amorphous Ga₂O₃ (a-Ga₂O₃), Ga atom (bonded to 4 O; to 5 O without the defect; 2.27 Å from the defect) at an O vacancy (charge +2; the missing O was bonded to 4 Ga; nearest metals Ga at 2.1 Å, Ga at 2.2 Å, Ga at 2.3 Å, Ga at 2.4 Å and Ga at 3.3 Å) | HSE06 on r²SCAN geometries (remark: such values missed their lab check; a learned potential made the glass) | ⁷¹Ga C_Q -16.5 MHz
reduced-density amorphous InGaZnO₄ (ρ = 5.24 g cm⁻³), Ga atom (bonded to 4 O at 1.80 to 1.93 Å), non-defective cell, melt-quench realization 3 | HSE06 on r²SCAN geometries (remark: such values missed their lab check; a learned potential made the glass) | ⁷¹Ga C_Q 20.0 MHz
amorphous In-Ga-Zn oxide (In:Ga:Zn = 1:2:1), Ga atom (bonded to 4 O; 2.95 Å from the defect) at an O vacancy holding one H (charge -1; as H on metal; the missing O was bonded to 1 In, 1 Ga and 1 Zn; nearest metals Ga at 1.7 Å, In at 2.1 Å, Zn at 2.5 Å, Ga at 2.9 Å and Ga at 3.1 Å) | r²SCAN (remark: such values missed their lab check; a learned potential made the glass; it may ionize in a larger cell; metals trap two of the electrons, and in HSE06 such forms are almost never as stable as charge +1) | ⁷¹Ga C_Q 17.7 MHz | EFG tensor asymmetry 0.55
amorphous In-Ga oxide (In:Ga = 3:1), Ga atom (with a share of the trapped electrons; neighbours O at 1.85, 1.89 and 1.90 Å; nearest metal In at 2.50 Å; 2.46 Å from the defect) at interstitial H (charge -1; as a hydroxyl; nearest metals Ga at 2.5 Å, Ga at 2.5 Å, In at 2.5 Å, In at 2.6 Å and In at 2.7 Å) | r²SCAN (remark: such values missed their lab check; a learned potential made the glass; metals trap two of the electrons, and in HSE06 such forms are almost never as stable as charge +1) | ⁷¹Ga C_Q -20.2 MHz | EFG tensor asymmetry 0.75
amorphous In-Ga oxide (In:Ga = 1:1), Ga atom (bonded to 4 O; 2.31 Å from the defect) at interstitial H (charge -1; as a hydroxyl; nearest metals Ga at 2.3 Å, In at 2.5 Å, In at 2.8 Å, In at 3.1 Å and In at 3.4 Å) | LAK on r²SCAN geometries (remark: such values missed their lab check; a learned potential made the glass; metals trap two of the electrons, and in HSE06 such forms are almost never as stable as charge +1; includes a lasting rearrangement of the glass) | ⁷¹Ga C_Q 13.4 MHz
amorphous In-Ga-Zn oxide (In:Ga:Zn = 1:3:2), Ga atom (bonded to 5 O at 1.85 to 2.10 Å), defect-free, quenched sample 4 | r²SCAN (remark: such values missed their lab check; a learned potential made the glass) | ⁷¹Ga C_Q -16.9 MHz | EFG tensor asymmetry 0.35
amorphous Ga-Zn oxide (Ga:Zn = 2:1), Ga atom (bonded to 4 O; 3.25 Å from the defect) at interstitial H (charge -1; as a hydroxyl; nearest metals Zn at 2.6 Å, Zn at 2.6 Å, Zn at 2.6 Å, Zn at 2.7 Å and Zn at 2.7 Å) | HSE06 on r²SCAN geometries (remark: such values missed their lab check; a learned potential made the glass; metals trap two of the electrons, and in HSE06 such forms are almost never as stable as charge +1; includes a lasting rearrangement of the glass) | ⁷¹Ga C_Q 16.3 MHz
a-InGaZnO (In:Ga:Zn = 1:1:2), Ga atom (neighbours O at 1.80, 1.82 and 1.86 Å; H at 1.68 Å; nearest metal Zn at 2.88 Å; 1.68 Å from the defect) at an O vacancy holding one H (charge +1; as H on metal; the missing O was bonded to 1 In, 1 Ga and 2 Zn; nearest metals Zn at 1.9 Å, Ga at 1.9 Å, In at 2.2 Å, Zn at 2.4 Å and In at 3.4 Å) | r²SCAN (remark: such values missed their lab check; a learned potential made the glass; the sign means little, as η is near 1) | ⁷¹Ga C_Q 16.0 MHz | EFG tensor asymmetry 0.93
amorphous In-Ga-Zn oxide (In:Ga:Zn = 1:4:1), Ga atom (bonded to 5 O at 1.85 to 2.08 Å), defect-free, quenched sample 1 | r²SCAN with semicore states (remark: such values missed their lab check; a learned potential made the glass) | ⁷¹Ga C_Q -13.1 MHz
amorphous Ga-Zn-O with Ga:Zn = 5:1, Ga atom (bonded to 4 O; 2.46 Å from the defect) at interstitial H (charge +1; as a hydroxyl; nearest metals Ga at 2.5 Å, Ga at 2.5 Å, Zn at 2.6 Å, Zn at 2.9 Å and Ga at 3.1 Å) | r²SCAN (remark: such values missed their lab check; a learned potential made the glass) | ⁷¹Ga C_Q -25.2 MHz | EFG tensor asymmetry 0.72
a-InGaZnO (In:Ga:Zn = 1:3:6), Ga atom (bonded to 4 O; 3.77 Å from the defect) at an O vacancy (charge 0; the missing O was bonded to 1 Ga and 2 Zn; nearest metals Zn at 1.6 Å, Ga at 1.6 Å, Zn at 2.2 Å, Zn at 2.6 Å and Ga at 3.3 Å) | HSE06 on r²SCAN geometries (remark: such values missed their lab check; a learned potential made the glass) | ⁷¹Ga C_Q -20.6 MHz
a-InGaZnO (In:Ga:Zn = 2:3:1), Ga atom (bonded to 4 O; 3.34 Å from the defect) at interstitial H (charge -1; as a hydroxyl; nearest metals Ga at 2.5 Å, Ga at 2.7 Å, In at 2.8 Å, In at 3.0 Å and Ga at 3.2 Å) | HSE06 on r²SCAN geometries (remark: such values missed their lab check; a learned potential made the glass; it may ionize in a larger cell; metals trap two of the electrons, and in HSE06 such forms are almost never as stable as charge +1) | ⁷¹Ga C_Q 12.3 MHz
a-InGaZnO (In:Ga:Zn = 2:2:1), Ga atom (bonded to 4 O at 1.82 to 1.90 Å) (the higher in coupling of 2 such), non-defective cell, melt-quench realization 4 | LAK on r²SCAN geometries (remark: such values missed their lab check; a learned potential made the glass) | ⁷¹Ga C_Q 16.9 MHz
a-InGaZnO (In:Ga:Zn = 3:2:1), Ga atom (bonded to 4 O; 2.84 Å from the defect) at an O vacancy holding two H (charge 0; as two H on metals; the missing O was bonded to 2 In and 1 Zn; nearest metals In at 2.0 Å, Zn at 2.3 Å, In at 2.4 Å, Ga at 2.8 Å and Ga at 3.4 Å) | LAK on r²SCAN geometries (remark: such values missed their lab check; a learned potential made the glass) | ⁷¹Ga C_Q -18.0 MHz